At the r2SCAN meta-GGA level, monoclinic LaMgRu (C2/m) shows a Mg quadrupolar coupling constant C_Q (absolute value) of 6.40 MHz, a highest pure quadrupole resonance frequency of magnesium of 1.90 MHz, a Ru-site V_zz of 12.9 ×10²¹ V/m², a Ru quadrupolar asymmetry parameter η_Q of 0.11, a Ru quadrupolar coupling constant C_Q (absolute value) of 143 MHz and a highest pure quadrupole resonance frequency of ruthenium of 42.9 MHz.